Calculated properties

[RPBE//r²SCAN+rVV10] otherwise clean GaAs(001)-β2(2×4), reaction H* → H(g) (desorption of a radical) at a surface As atom, a neighbouring As bears nothing, the dimer is a top one, 2.55 nm² cell (remark: not checked against measurements): desorption energy (E_des) = 1.59 eV
[rev-vdW-DF2//r²SCAN+rVV10] otherwise H-terminated 4H-SiC(0001), reaction NH2* → NH2(g) (desorption of a radical) at a surface Si atom, a neighbouring Si bears H, 0.98 nm² cell (remark: not checked against measurements): desorption energy (E_des) = 4.64 eV